ordered Hf0.25Ti0.75S2 [I-42m, #121]
functional: PBE
calculated lowest direct band-gap energy E_dir: 0.444 eV

B1 CsCl, under uniaxial strain of -2% in the [110] direction
functional: GW (G0W0@PBE)
calculated lowest direct band-gap energy E_dir: 7.611 eV
lab value: unstrained CsCl (Pm-3m): band gap = 8.0 eV